Simulation summary

| formula | symmetry | case | functional | remark | vertical photoluminescence energy for hole capture at charge -1 [eV] | vertical optical transition energy for hole ionization at q = 0 [eV] |
|---|---|---|---|---|---|---|
| monoclinic HfO₂ | P2₁/c, No. 14 | Ni_Hf center, net spin 2 μB at charge 0 and 1 μB at charge -1 | HISS | the spin is unsure; a lower electronic state was found; the host also self-traps holes; such values missed their lab check | 0.14 | 3.05 |